Calculated properties

When a Ga atom (bonded to 5 O; 3.57 Å from the defect) at interstitial H (charge -1; as a hydroxyl; nearest metals Ga at 2.5 Å, In at 2.6 Å, Ga at 2.7 Å, Ga at 3.0 Å and Ga at 3.1 Å) in amorphous In-Ga oxide (In:Ga = 1:5) is calculated with r²SCAN (remark: not checked against measurements; a learned potential made the glass; metals trap two of the electrons, and in HSE06 such forms are almost never as stable as charge +1; without the cell's charged background, about 0.2 eV higher per unit of positive charge; with the core hole its sign may differ), the initial-state gallium 1s core-electron binding energy minus its mean value in the film without defects is -0.27 eV and the initial-state Ga 1s core-level binding energy shift relative to the same atom in the defect-free structure is -0.14 eV.
When a Ga atom (bonded to 4 O; 3.66 Å from the defect) at interstitial H (charge -1; as a hydroxyl; nearest metals In at 2.6 Å, Ga at 2.6 Å, Ga at 3.1 Å, In at 3.3 Å and Ga at 3.4 Å) in a-InGaZnO4 at a low density of 5.53 g/cm³ is calculated with r²SCAN (remark: not checked against measurements; a learned potential made the glass; metals trap two of the electrons, and in HSE06 such forms are almost never as stable as charge +1; without the cell's charged background, about 0.2 eV higher per unit of positive charge; with the core hole its sign may differ), the initial-state gallium 1s core-electron binding energy minus its mean value in the film without defects is 0.33 eV and the initial-state Ga 1s core-level binding energy shift relative to the same atom in the defect-free structure is -0.01 eV.